When monoclinic Ti2CaTe5 in C2/m is calculated with r2SCAN, the volume is 29.5 Å3/atom.
We ran r²SCAN+U on monoclinic AlInNi2O5 in C2/m and found that its calculated electronic band gap is 0.99 eV.
We ran r2SCAN on a cubic Ta3Li6Cl13(100) slab in Fm-3m and found that its ionization potential (IP) is 5.33 eV.
We ran r²SCAN+U on Mn3F8 in Cmmm and found that its volume is 14.4 Å3/atom.
When hexagonal Mn2Ti in P63/mmc (double counting: fixed, bands: pbesol, kelvin: 600) is calculated with PBEsol+DMFT at 600 K with a fixed double counting, paramagnetic, the DMFT gap in the paramagnetic phase is 0.0 eV, the effective mass enhancement from dynamical mean-field theory is 1.90, the DMFT-calculated electronic heat capacity coefficient per f.u. is 25.3 mJ/(mol K²), the maximum single-axis long-lived local moment of the paramagnetic phase from DMFT is 1.00 Bohr magnetons and the largest equal-time local moment along one axis in DMFT is 2.34 Bohr magnetons.
We ran r2SCAN on a rhombohedral VNbLaBaO6(10-14) slab in R-3 and found that its surface energy σ is 1.27 J/m².
We ran a test of r²SCAN's magnetic order (no splitting calculated) on monoclinic AlFe2MnY4O12 in P21/c (remark: not an altermagnet, but too close in energy to one to be ranked) and found that its HSE06-calculated average altermagnetic (AM) splitting of opposite-spin bands is 0.000 eV.
We ran r2SCAN on rhombohedral ZnRu3MgY in R3m (remark: the magnetic order is undecided) and found that its magnetic moment is 0.31 μB/atom.